First-principles data

Formula & Theory & Remark & Result \\
\hline
Ge–Sb–Te glass (34 at.% Ge, 12 at.% Sb and 54 at.% Te) & r2SCAN with HSE06's shift & a learned potential made the glass & n at 1550 nm 4.931 \\
amorphous Si87Mg13 oxynitride with 58% N & r2SCAN with HSE06's shift & a learned potential made the glass & computed Tauc optical gap 5.02 eV; n at 633 nm 1.814 \\
Ge–Sb–Te glass (21 at.% Ge, 39 at.% Sb and 40 at.% Te) & r2SCAN with HSE06's shift & a learned potential made the glass & n at 1550 nm 5.430 \\
amorphous Si61Al39 oxynitride with 42% N & r2SCAN with HSE06's shift & a learned potential made the glass & computed Tauc optical gap 5.18 eV; n at 633 nm 1.785 \\
amorphous Ge46Te54 & r2SCAN with HSE06's shift & a learned potential made the glass & n at 1550 nm 4.768 \\
Hf-Y-Si-O-N glass (cation ratio Hf:Y:Si = 50:39:11, N/(N+O) = 0.13) & r2SCAN with HSE06's shift & a learned potential made the glass & computed Tauc optical gap 4.37 eV; n at 633 nm 2.082 \\
aluminum lanthanum oxide glass (La/(Al+La) = 0.5) & r²SCAN & a learned potential made the glass & form. energy -3.423 eV atom⁻¹ \\
Si-B-Ca-O-N glass (cation ratio Si:B:Ca = 70:16:14, N/(N+O) = 0.61) & r²SCAN & a learned potential made the glass & dielectric constant κ (static) 7.40 \\
amorphous Hf78Zr12Ta10 oxide & r2SCAN+rVV10 & a learned potential made the glass & density ρ 8.875 g/cm3; Young's modulus of elasticity 151 GPa; mean coordination of the cations 6.43; average bond distance 2.103 Å; energy of formation from the elements -3.64 eV atom⁻¹ \\
Si-Ca-O-N glass (cation ratio Si:Ca = 71:29, N/(N+O) = 0.61) & r2SCAN with HSE06's shift & a learned potential made the glass & computed Tauc optical gap 4.90 eV; n at 633 nm 1.879 \\
Ge–As–S glass (22 at.% Ge, 41 at.% As and 37 at.% S) & r2SCAN with HSE06's shift & a learned potential made the glass; this method failed a lab check: Tauc gap, between like materials & computed Tauc optical gap 1.34 eV \\
Si-Al-B-O-N glass (cation ratio Si:Al:B = 62:22:16, N/(N+O) = 0.34) & r2SCAN with HSE06's shift & a learned potential made the glass & computed Tauc optical gap 5.50 eV; n at 633 nm 1.696 \\